First-principles data

With r2SCAN+rVV10, we obtain for a gain peak (mostly the C-H stretch of CH bonded to two O) in the infrared difference spectrum (after less before, reacting groups only, field normal to the surface, 20 cm-1 line width) of the step O-Ru(C5H5)* + HCOOH → O-Ru(O2CH)* + CpH (earlier: RuCp2 binds at O-H and loses Cp as CpH) on (101)-oriented alpha-cristobalite SiO2 with 4.9 Q3 Si-OH surface sites per nm² (cell area 1.6 nm²) (remark: such values missed their lab check in r2SCAN+rVV10; the product may have lower forms) a harmonic frequency ω of 3082 1/cm.